Computed values

We ran B2GP-PLYP-D3(BJ)//ωB97X-D3(BJ) on the gas-phase dissociation Hf(NEt2)4 → Hf(NEt2)3 + NEt2 (remark: not checked against measurements) and found that its bond dissociation energy D_0 is 4.20 eV.

We ran CCSD(T)//ωB97X-D3(BJ) on cleavage of the RuO–H bond in gas-phase Ru(O)H (remark: not checked against measurements; some of this molecule's thresholds have a large triples correction) and found that its bond dissociation energy D_0 is 2.78 eV.

We ran PBE0-D3(BJ)//ωB97X-D3(BJ) on the gas-phase dissociation TaCl4(StBu) → TaCl4 + StBu (remark: not checked against measurements) and found that its bond dissociation energy D_0 is 2.75 eV.

When the gas-phase dissociation Mg(OH)(OEt) → Mg(OH) + OEt is calculated with CCSD(T)//ωB97X-D3(BJ) (remark: not checked against measurements; a structure keeps a stray imaginary mode), the bond dissociation energy D_0 is 4.16 eV.

We ran ωB97M-V//ωB97X-D3(BJ) on the reaction SeCl(NCO)(g) → SeCl(g) + NCO(g) (remark: not checked against measurements) and found that its bond dissociation energy D_0 is 2.43 eV.

When cleavage of the SiH2–Cl bond in gas-phase SiH2Cl is calculated with r2SCAN-D4//ωB97X-D3(BJ) (remark: not checked against measurements), the bond dissociation energy D_0 is 4.04 eV.

We ran B2GP-PLYP-D3(BJ)//ωB97X-D3(BJ) on the gas-phase dissociation MoMeCl5 → MoCl5 + CH3 (remark: not checked against measurements) and found that its bond dissociation energy D_0 is 0.61 eV.

When cleavage of the HfCl2–H bond in gas-phase HfHCl2 is calculated with B2GP-PLYP-D3(BJ)//ωB97X-D3(BJ) (remark: not checked against measurements; spin-contaminated), the bond dissociation energy D_0 is 2.97 eV.

When the gas-phase dissociation GeCl3(OMe) → GeCl2(OMe) + Cl is calculated with B2GP-PLYP-D3(BJ)//ωB97X-D3(BJ) (remark: not checked against measurements), the bond dissociation energy D_0 is 3.87 eV.

When the gas-phase dissociation ZrCpH → ZrH + Cp is calculated with B2GP-PLYP-D3(BJ)//ωB97X-D3(BJ) (remark: not checked against measurements; a ground state's spin is unsure), the bond dissociation energy D_0 is 4.95 eV.

We ran PBE0-D3(BJ)//ωB97X-D3(BJ) on the gas-phase dissociation Mo(NtBu)H → Mo(NtBu) + H (remark: not checked against measurements; a ground state's spin is unsure) and found that its bond dissociation energy D_0 is 3.18 eV.

When cleavage of the SbH(SH)–H bond in gas-phase SbH2(SH) is calculated with PBE0-D3(BJ)//ωB97X-D3(BJ) (remark: not checked against measurements), the bond dissociation energy D_0 is 2.56 eV.

We ran ωB97M-V//ωB97X-D3(BJ) on the gas-phase dissociation PMe2(OtBu) → PMe(OtBu) + CH3 (remark: not checked against measurements) and found that its bond dissociation energy D_0 is 3.07 eV.

We ran r2SCAN-D4//ωB97X-D3(BJ) on the gas-phase dissociation SbH2(NCO) → SbH(NCO) + H (remark: not checked against measurements) and found that its bond dissociation energy D_0 is 2.62 eV.

We ran ωB97M-V//ωB97X-D3(BJ) on the Zn + F dissociation channel of the isolated ZnF molecule (remark: not checked against measurements) and found that its bond dissociation energy D_0 is 2.89 eV.

We ran r2SCAN-D4//ωB97X-D3(BJ) on the gas-phase dissociation Ir(O)H → IrO + H (remark: not checked against measurements; a ground state's spin is unsure) and found that its bond dissociation energy D_0 is 3.33 eV.

We ran ωB97M-V//ωB97X-D3(BJ) on the gas-phase dissociation GaF3(SMe2) → GaF3 + Me2S (remark: not checked against measurements) and found that its bond dissociation energy D_0 is 1.32 eV.

We ran r2SCAN-D4//ωB97X-D3(BJ) on the reaction W(CO)2(NH3)(g) → W(CO)(NH3)(g) + CO(g) (remark: not checked against measurements) and found that its bond dissociation energy D_0 is 2.86 eV.

When the reaction Ir(CO)(N2)(g) → Ir(CO)(g) + N2(g) is calculated with ωB97M-V//ωB97X-D3(BJ) (remark: not checked against measurements), the bond dissociation energy D_0 is 1.07 eV.

When the reaction CH3CHF(g) → CHF(g) + CH3(g) (parent molecule: 1-fluoroethyl radical) is calculated with PBE0-D3(BJ)//ωB97X-D3(BJ) (remark: not checked against measurements), the bond dissociation energy D_0 is 4.06 eV.

We ran r2SCAN-D4//ωB97X-D3(BJ) on the gas-phase dissociation Rh(Me-amd)2 → Rh(Me-amd) + Me-amd (Me-amd: N,N'-dimethylacetamidinato) (remark: not checked against measurements; a ground state's spin is unsure) and found that its bond dissociation energy D_0 is 4.12 eV.

When cleavage of the TaCl3(OSiH3)–Cl bond in gas-phase TaCl4(OSiH3) is calculated with PBE0-D3(BJ)//ωB97X-D3(BJ) (remark: not checked against measurements), the bond dissociation energy D_0 is 3.87 eV.

When the gas-phase dissociation MnCl3 → MnCl2 + Cl is calculated with B2GP-PLYP-D3(BJ)//ωB97X-D3(BJ) (remark: not checked against measurements), the bond dissociation energy D_0 is 1.48 eV.

When the gas-phase dissociation Hf(vinyl)Cl3 → Hf(vinyl)Cl2 + Cl is calculated with CCSD(T)//ωB97X-D3(BJ) (remark: not checked against measurements), the bond dissociation energy D_0 is 5.24 eV.